Computed values

formula	system	theory	remark	shortest F-Al bond length between adsorbate and surface [Å]	largest Δd(C-F) on adsorption [Å]	largest Δd(C-H) on adsorption [Å]
CHF3 on am-Al2O3 with a surface OH concentration of 7.2×10¹⁴ cm⁻²	non-dissociative adsorption, θ = 0.90 nm⁻²	r²SCAN+rVV10	one small patch, and a learned potential made the glass; the surface is metastable, as it has a lower form	2.25	0.047	-0.002